DFT results

When zinc blende Zn0.67Mg0.33O with Sr on 16.7% of the cation sites (stress-free, one quasi-random Zn24Mg16Sr8O48 cell) is calculated with r²SCAN+rVV10, the effective CN of Zn is 4.0, the mean interatomic distance from Zn to its bonded neighbors is 1.984 Å, the effective CN of Mg is 4.0, the mean interatomic distance from Mg to its bonded neighbors is 1.972 Å, the effective CN of Sr is 4.0 and the mean interatomic distance from Sr to its bonded neighbors is 2.362 Å.
We ran r²SCAN+rVV10 on Sc-doped rocksalt ZnO with Sc on 8.33% of cation sites and charge-compensating cation vacancies on 4.17% (fully relaxed, single Zn₄₂Sc₄O₄₈ SQS) and found that its effective CN of Zn is 5.9, its mean interatomic distance from Zn to its bonded neighbors is 2.125 Å, its effective CN of Sc is 5.8, its mean interatomic distance from Sc to its bonded neighbors is 2.104 Å, its effective CN of O is 5.7 and its mean interatomic distance from O to its bonded neighbors is 2.124 Å.
When rock-salt ZnO co-doped with 25 at.% Na and 25 at.% Al (cation basis) (fully relaxed, single Zn₂₄Na₁₂Al₁₂O₄₈ SQS) is calculated with r²SCAN+rVV10, the effective CN of Zn is 5.4, the mean interatomic distance from Zn to its bonded neighbors is 2.104 Å, the effective CN of Al is 5.4, the mean interatomic distance from Al to its bonded neighbors is 1.926 Å, the effective CN of Na is 5.8 and the mean interatomic distance from Na to its bonded neighbors is 2.263 Å.